DFT results

## Zr$_{6}$MoRh in No. 139
GGA-PBEsol results
bulk elastic modulus: 121 GPa

## Sc$_{2}$SnN in No. 194
GGA-PBEsol results
bulk elastic modulus: 117 GPa

## IrAlO$_{4}$ in No. 65
GGA-PBEsol results
bulk elastic modulus: 241 GPa

## La$_{5}$NO$_{2}$SeS$_{3}$ in No. 8
SevenNet-0 (machine-learned potential) results
bulk elastic modulus: 65 GPa